{"formula": "monoclinic HfO2", "sg": "P21/c", "case": "Zr on Hf's site next to interstitial N, charge +2, spin 1/2, about C1 symmetry, nucleus: O with 3 Hf at 2.08 to 2.26 Å and 1 Zr at 2.20 Å, 2.42 Å from the atom with the most spin", "xc": "DFT-HSE06", "site-projected net spin of p character (PAW sphere) [electrons]": 0.016}
{"formula": "gas-phase dissociation SbCl3(SMe2)⁻ → SbCl2(SMe2)⁻ (as loosely held pieces) + Cl", "xc": "ωB97M-V//ωB97X-D3(BJ)", "remark": "not checked against measurements; a ground state's spin is unsure", "ΔE of dissociation at 0 K [eV]": 3.19}
{"formula": "S diffusion along the fcc-Rh (001) Σ5 twist grain boundary", "xc": "DFT-PBEsol", "remark": "the same calculation in r2SCAN missed its lab check", "diffusion activation energy along [310], including any defect formation [eV]": 1.16, "diffusion activation energy along [-130], including any defect formation [eV]": 1.14, "change in diffusion activation energy from bulk to boundary (direction of lowest activation energy) [eV]": -1.36, "ΔQ + E_seg for the direction of lowest activation energy, with ΔQ = Q_gb − Q_bulk [eV]": -2.70}
{"formula": "reaction H2* → 2 H* on Si-terminated NiSi2(111) precovered with 7.8 Cl per nm²", "case": "simulation cell of 1.15 nm² in the surface plane", "xc": "RPBE//rev-vdW-DF2", "remark": "a stray imaginary mode, so a lower structure may lie near; DFT didn't follow the whole path", "activation energy from the adsorbed reactant [eV]": 1.44, "activation energy of the reverse reaction from the separately adsorbed products [eV]": 0.90, "transition-state energy referenced to the vapour-phase reactant [eV]": 1.45}